Simulation summary

rutile GeO2 (space group No. 136), argon interstitial defect (Ar_i)
functional: DD-RSH-CAM
remark: the guest may have taken a host atom's site
distance between Ar and its nearest neighbor Ge in the +2 charge state: 2.26 Å